When Ga replacing Cd (Ga_Cd) in zinc-blende cadmium(II) sulfide (substitution level 1/16) is calculated with PBEsol, the cell length a is 5.826 Å and the relative variation of the volume per atom is -0.313 %.

We ran PBEsol on trigonal Ga₃AlAs₄ (P3m1) and found that its cell length a is 4.011 Å and its unit-cell parameter c is 13.20 Å.

We ran PBEsol on N replacing O (N_O) (site 2 of 2) in tetragonal NaInRe₂O₈ (I4̄) (substitution level 1/16) and found that its cell length a is 5.257 Å, its unit-cell parameter c is 11.78 Å, its average nearest-neighbor distance at the doped site is 1.738 Å and its relative variation of the volume per atom is -13.29 %.

We ran PBEsol on Al2PSb (P-4m2) and found that its cell length a is 4.102 Å and its unit-cell parameter c is 5.821 Å.

In experiments on La2CuO4 (Cmce), a = 3.807, c = 13.17 Å (distorted K2NiF4 type, pseudo-tetragonal cell, on the paper's own axes). When orthorhombic lanthanum copper oxide is calculated with PBE, the cell length a is 5.336 Å, the unit-cell edge length b is 13.18 Å and the unit-cell parameter c is 5.577 Å.

We ran PBEsol on rhombohedral CdZrN₂ (R3̄m) and found that its cell length a is 3.300 Å, its unit-cell parameter c is 15.99 Å, its density is 7.652 g/cm³, its average distance from each atom to its closest neighbor is 2.274 Å and its shortest interatomic distance is 2.217 Å.

We ran PBEsol on hcp Cu (P63/mmc) and found that its cell length a is 2.512 Å and its unit-cell parameter c is 4.156 Å.

When rhombohedral YSc₃AlN₅ (R3m) is calculated with PBE, the cell length a is 3.199 Å and the unit-cell parameter c is 39.00 Å.

When Nb replacing Ta (Nb_Ta) in hexagonal TaWS₂Se₂ (P6̄m2) (substitution level 1/4) is calculated with PBE+D3(BJ), the cell length a is 3.281 Å, the unit-cell parameter c is 12.41 Å, the average distance from the dopant site to its 6 nearest neighbors is 2.571 Å and the relative variation of the volume per atom is -0.162 %.

When C substituting for P (site 2 of 3) in a sheet of SiP (1 in 18) is calculated with PBE, the cell length a is 3.514 Å, the unit-cell edge length b is 20.48 Å, the distance between the outermost atomic planes is 4.725 Å, the average distance from the dopant site to its 3 nearest neighbors is 1.851 Å and the ΔA_atom/A_atom is -1.027 %.

We ran r²SCAN on Te replacing P (Te_P) (next to 2 Al and 2 Ga) in monoclinic GaAlInP₂As (Cm) (substitution level 1/12) and found that its cell length a is 17.56 Å, its unit-cell edge length b is 4.050 Å, its unit-cell parameter c is 8.146 Å, its average distance from the dopant site to its 4 nearest neighbors is 2.740 Å and its relative variation of the volume per atom is 2.672 %.

When Al replacing Cd (Al_Cd) (site 1 of 5) in monoclinic Cd₅ZnSSe₅ (Pm) (10% Al doping) is calculated with PBE, the cell length a is 7.431 Å, the unit-cell edge length b is 4.268 Å, the unit-cell parameter c is 10.54 Å, the average distance from the dopant site to its 4 nearest neighbors is 2.465 Å and the relative variation of the volume per atom is -0.648 %.

When orthorhombic MnFe₃ (Cmmm) is calculated with PBE, the cell length a is 2.806 Å, the unit-cell edge length b is 3.990 Å and the unit-cell parameter c is 8.043 Å.

We ran r²SCAN on monoclinic NiAl₅ (P2/m) and found that its cell length a is 4.733 Å, its unit-cell edge length b is 2.803 Å, its unit-cell parameter c is 6.554 Å, its density is 3.698 g/cm³, its average distance from each atom to its closest neighbor is 2.632 Å and its conventional-cell β is 90.71 °.

We ran PBEsol on trigonal CSi₃ (P3m1) and found that its cell length a is 3.360 Å, its unit-cell parameter c is 5.926 Å, its density is 2.759 g/cm³, its average distance from each atom to its closest neighbor is 2.021 Å and its shortest interatomic distance is 1.914 Å.

We ran PBE on Pb replacing Na (Pb_Na) in cubic Au₂Na (Fd3̄m) (substitution level 1/8) and found that its cell length a is 7.953 Å, its average distance from the dopant site to its 16 nearest neighbors is 3.357 Å and its relative variation of the volume per atom is 0.639 %.